Computed values

| crystal | space group | system | functional | remark | result |
|---|---|---|---|---|---|
| HgSe$_{2}$Sn | R-3m | - | DFT-r2SCAN | - | D(E) averaged from about 0.2 eV below to about 0.2 eV above E$_{F}$ 0.389 states/eV per atom; mean Fermi velocity ⟨v$_{F}$⟩ 6.717 10⁵ m/s |
| Al$_{5}$Cu$_{4}$Pt | C2/m | - | DFT-PBE | - | D(E) averaged from about 0.2 eV below to about 0.2 eV above E$_{F}$ 0.237 states/eV per atom |
| Cu2ZnSiSe4 | P-3m1 | - | DFT (LDA) | doubtful | D(E) averaged from about 0.2 eV below to about 0.2 eV above E$_{F}$ 0.440 states/eV per atom |
| CNTi$_{2}$ | Pmmn | - | SCAN | - | D(E) averaged from about 0.2 eV below to about 0.2 eV above E$_{F}$ 0.266 states/eV per atom |
| Si$_{4}$TiV | Amm2 | - | DFT-PBEsol | - | D(E) averaged from about 0.2 eV below to about 0.2 eV above E$_{F}$ 0.510 states/eV per atom |
| rutile IrO$_{2}$ | - | at a pressure of 4 GPa | DFT-PBEsol | - | D(E) averaged from about 0.2 eV below to about 0.2 eV above E$_{F}$ 0.466 states/eV per atom; direction-averaged Drude plasma frequency 3.975 eV; in-plane Drude plasma frequency 4.281 eV; unscreened plasma frequency along c 3.279 eV; direction-averaged ρλ 11.76 10⁻¹⁶ Ω m²; product of resistivity and electron mean free path in the ab plane 10.55 10⁻¹⁶ Ω m² |
| CoGe$_{6}$NiRu | P3m1 | +3.6% shear, axes [1-100] and [0001] | DFT-PBE | - | D(E) averaged from about 0.2 eV below to about 0.2 eV above E$_{F}$ 0.445 states/eV per atom |
| TiMoSe3Te | - | sheet | WC | - | D(E) averaged from about 0.2 eV below to about 0.2 eV above E$_{F}$ 0.588 states/eV per atom |
| NiPd | C2/m | - | DFT-r2SCAN | - | D(E) averaged from about 0.2 eV below to about 0.2 eV above E$_{F}$ 0.923 states/eV per atom; spin polarization around the Fermi energy -70.36 %; maximum local spin moment 0.985 μ_B |
| NaCl-type AsZr | - | under biaxial strain of +0.5% in the (001) plane | DFT-r2SCAN | - | D(E) averaged from about 0.2 eV below to about 0.2 eV above E$_{F}$ 0.502 states/eV per atom; mean Fermi velocity ⟨v$_{F}$⟩ 7.403 10⁵ m/s |
| AgBi$_{2}$In | Immm | under biaxial strain of +2% in the (001) plane | MS2 | - | D(E) averaged from about 0.2 eV below to about 0.2 eV above E$_{F}$ 0.516 states/eV per atom; mean Fermi velocity ⟨v$_{F}$⟩ 8.207 10⁵ m/s |
| Au$_{3}$Cd$_{2}$Pd$_{2}$Si$_{3}$ | P2/m | in the Pd$_{2}$Au$_{3}$In$_{2}$Si$_{3}$ lattice | DFT-PBEsol | doubtful | D(E) averaged from about 0.2 eV below to about 0.2 eV above E$_{F}$ 0.365 states/eV per atom |
| NiPd$_{2}$RuSi$_{4}$ | Pm | - | DFT-PBEsol | - | D(E) averaged from about 0.2 eV below to about 0.2 eV above E$_{F}$ 0.262 states/eV per atom |
| Ti3Se5Te | P3m1 | - | r2SCAN+rVV10 | - | D(E) averaged from about 0.2 eV below to about 0.2 eV above E$_{F}$ 0.255 states/eV per atom |
| ScTiC2 | R-3m | +2% uniaxial strain along [0001], other dimensions held | DFT-PBEsol | - | D(E) averaged from about 0.2 eV below to about 0.2 eV above E$_{F}$ 0.433 states/eV per atom; mean Fermi velocity ⟨v$_{F}$⟩ 5.538 10⁵ m/s; strain energy per atom 4.163 meV per atom; applied uniaxial stress (σ > 0 for tension) 6.845 GPa |
| CoNi$_{2}$Ru | P3m1 | - | DFT-r2SCAN | - | D(E) averaged from about 0.2 eV below to about 0.2 eV above E$_{F}$ 1.131 states/eV per atom; mean Fermi velocity ⟨v$_{F}$⟩ 2.850 10⁵ m/s; spin polarization around the Fermi energy -26.27 %; maximum local spin moment 1.803 μ_B |
| CoMnNi$_{2}$ | Pmmm | under biaxial strain of -2.4% in the (001) plane | DFT-PBE | not the ground state | D(E) averaged from about 0.2 eV below to about 0.2 eV above E$_{F}$ 1.039 states/eV per atom; mean Fermi velocity ⟨v$_{F}$⟩ 2.414 10⁵ m/s; spin polarization around the Fermi energy -10.90 %; maximum local spin moment 2.953 μ_B; strain energy per atom 14.05 meV per atom; mean in-plane normal stress in the tension-positive convention -8.069 GPa |
| AlMoW | Imm2 | at a pressure of 16 GPa | WC | - | D(E) averaged from about 0.2 eV below to about 0.2 eV above E$_{F}$ 0.604 states/eV per atom; mean Fermi velocity ⟨v$_{F}$⟩ 5.075 10⁵ m/s |
| GdPd$_{3}$ | Pm-3m | - | DFT-r2SCAN | doubtful | D(E) averaged from about 0.2 eV below to about 0.2 eV above E$_{F}$ 0.336 states/eV per atom; spin polarization around the Fermi energy -1.50 % |
| TaReS2Se2 | P-6m2 | - | PBE+D3(BJ) | - | D(E) averaged from about 0.2 eV below to about 0.2 eV above E$_{F}$ 0.682 states/eV per atom; spin polarization around the Fermi energy 20.83 %; maximum local spin moment 0.320 μ_B |
| CSi9 | R3m | - | DFT-PBEsol | - | D(E) averaged from about 0.2 eV below to about 0.2 eV above E$_{F}$ 0.081 states/eV per atom |
| AlCu | P-6m2 | under biaxial strain of +2.4% in the (0001) plane | PBEsol+D3(BJ)-ATM | - | D(E) averaged from about 0.2 eV below to about 0.2 eV above E$_{F}$ 0.255 states/eV per atom; strain energy per atom 9.941 meV per atom; mean in-plane normal stress in the tension-positive convention 4.888 GPa |
| Ag$_{3}$AlCu$_{3}$Sn | Pm | under biaxial strain of +2.4% in the (001) plane | DFT-r2SCAN | - | D(E) averaged from about 0.2 eV below to about 0.2 eV above E$_{F}$ 0.264 states/eV per atom |
| bcc Nb | - | - | revPBE+SOC | - | D(E) averaged from about 0.2 eV below to about 0.2 eV above E$_{F}$ 1.475 states/eV per atom; mean Fermi velocity ⟨v$_{F}$⟩ 5.716 10⁵ m/s |